Computed values

When N on Ga's site in Ga3AlN4 in Pm (site 1b at 0.0 0.5 0.5) is calculated with HSE06 (remark: further charges may be stable), the (+1/+2) double donor level above the valence band is 0.94 eV, the (+1/+2) double donor level below the conduction band is 2.78 eV, the (0/+1) donor level above the valence band is 1.92 eV, the (0/+1) donor level below the conduction band is 1.80 eV, the (−1/0) acceptor level above the valence band is 2.61 eV and the (−1/0) acceptor level below the conduction band is 1.10 eV.

We ran r2SCAN with HSE06 band edges on a hydrogen interstitial defect (H_i) in K2NiF4-type Ca2GeO4 and found that its (−1/+1) transition level above the valence band is 3.47 eV and its (−1/+1) transition level below the conduction band is 1.61 eV.